Computed values

Calculations on *HCN → *CH + *N on CN*-precovered Rh(111), 2.0 CN* nm⁻² (cell cross-section 1.01 nm^2) with harmonic transition-state theory on r2SCAN+rVV10//rev-vdW-DF2 (remark: the same calculation in rev-vdW-DF2 missed its lab check on clean surfaces' barriers; the slab's lower magnetic state isn't used) yield a log10 of the forward rate coefficient in s⁻¹ at 200 °C of 3.9, a log10 of the forward rate coefficient in s⁻¹ at 300 °C of 5.5, a log10 of the forward rate coefficient in s⁻¹ at 400 °C of 6.6 and a log10 of the reverse rate constant in s⁻¹ at 300 °C, per site at unit coverages of -1.5.
With harmonic transition-state theory on rev-vdW-DF2, we obtain for the surface reaction MoO2I_ads → MoO2_ads + I_ads on single-crystal Mo(321) (remark: this method missed its lab check on barriers) a log10 of the forward rate coefficient in s⁻¹ at 200 °C of 10.8, a log10 of the forward rate coefficient in s⁻¹ at 300 °C of 11.1, a log10 of the forward rate coefficient in s⁻¹ at 400 °C of 11.2 and a log10 of the reverse rate constant in s⁻¹ at 300 °C, per site at unit coverages of 3.0.